First-principles data

HSE06 run on interstitial hydrogen in amorphous indium gallium zinc oxide (In:Ga:Zn = 3:2:1), number of atoms: 174, sample index: 8, Fermi level: CBM, reference: ½H2 (remark: a learned potential made the glass; not checked against measurements; includes a lasting rearrangement of the glass) finished: formation energy of the charge -1 defect at its most stable site as an OH group with two electrons trapped alongside = 0.12 eV
optB88-vdW//r²SCAN+rVV10 run on a-SiO2 with a surface OH coverage of 4.1 per nm², reaction O-H* + RuCpEt(CO)2 → O-RuEt(CO)2* + CpH (RuCpEt(CO)2 = dicarbonyl(cyclopentadienyl)(ethyl)ruthenium), 1.45 nm² supercell (remark: r2SCAN+rVV10 missed its lab check on barriers; one patch of a glass that a learned potential made; the reference surface relaxed to a lower form; the slab has a lower form) finished: ΔETS (vs. separated reactants) = 0.13 eV
ωB97M-V//ωB97X-D3(BJ) run on unimolecular gas-phase decomposition of the rearranged CFClBr2 monocation to CFBr2 + Cl⁺ (remark: not checked against measurements) finished: energy of dissociation at 0 K = 5.86 eV
a collision-limit estimate on r²SCAN-D4//PBE0-D3(BJ) run on gas-phase reaction La(guan)3 → La(guan)2 + guan, guan: N,N'-diisopropyl-2-dimethylamidoguanidinato (remark: not checked against measurements; the functionals disagree widely) finished: log10(k∞,max/s⁻¹) at 200 °C = -26.3, log10(k∞,max/s⁻¹) at 300 °C = -17.7, log10(k∞,max/s⁻¹) at 400 °C = -11.7
HSE06 run on BN (space group F-43m, #216), B monovacancy (V_{B}), charge 0, spin 3/2, about Td symmetry, nucleus: B with 4 N at 1.56 Å, 3.85 Å from the atom with the most spin, mean of 12 alike finished: ¹¹B nuclear quadrupole coupling eQV_zz/h = -0.03 MHz, net unpaired spin inside the atomic Voronoi polyhedron = 0.004 electrons, p-orbital spin population in the atom's PAW sphere = 0.002 electrons
optB88-vdW//rev-vdW-DF2 run on elementary step CH3N(C)CH2* + * → CH3N(C)CH* + H* on Ru(0001) (remark: not checked against measurements) finished: reaction energy with each species adsorbed separately = 0.08 eV
PBEsol (partly with r²SCAN force constants) + T-matrix and Boltzmann transport run on cubic AsB, Sb at the B position (Sb_{B}), defect charge +2, carrier-phonon scattering not included (remark: the same calculation in r2SCAN missed its lab check on dopants that give free carriers; from a small supercell, whose images affect the defect strongly) finished: concentration of defects at which the phonon thermal conductivity at 300 K falls by 10% = 6.1e+17 cm^-3, concentration of defects at which the phonon thermal conductivity at 300 K falls by 50% = 6.8e+18 cm^-3
r²SCAN+rVV10 run on polar orthorhombic (Pca21) HfO2, (111) film at 0% biaxial strain, single domain, axis 1 the long one and 3 along the polarization as counted from fluorite finished: clamped-ion piezoelectric constant e33 = 0.62 C/m², e33, ionic part = -2.02 C/m², clamped-ion C33 = 455 GPa
r²SCAN run on InGaZnO4 with an amorphous structure, Zn atom (bonded to 4 O; 3.91 Å from the defect) at interstitial H (charge -1; as H on metal; nearest metals Zn at 1.6 Å, In at 1.9 Å, Zn at 2.6 Å, Ga at 3.0 Å and In at 3.3 Å) (remark: such values missed their lab check; a learned potential made the glass; usually not the lowest form at this charge; the sign means little, as η is near 1) finished: ⁶⁷Zn quadrupolar coupling constant C_Q = -17.2 MHz, electric-field-gradient (EFG) asymmetry η = 0.98
HSE06 run on diamond-cubic Ge, P interstitial (P_{i}), defect charge of +1 (remark: from a small supercell, whose images affect the defect strongly) finished: on-site spring constant k_min of phosphorus in the most compliant direction = 6.2 eV/Å², intermediate principal value of the onsite force-constant tensor Φii of the phosphorus atom = 12.3 eV/Å², P self-force constant along the stiffest principal axis = 15.4 eV/Å²
r²SCAN+rVV10 run on SiH3(NMe2) adsorbed on 4H-SiC(0001), with one H on each top Si atom, coverage 1.02 per nm², intact finished: Q_Bader(adsorbate), net = -0.01 e, shift in the local vacuum level above the surface upon adsorption = -0.11 eV
PBE0-D3(BJ)//ωB97X-D3(BJ) run on the gas-phase dissociative ionization e⁻ + AlMe2(hfac) → AlMe2⁺ + hfac + 2 e⁻, hfac: hexafluoroacetylacetonato (remark: not checked against measurements) finished: thermochemical onset at 0 K = 12.04 eV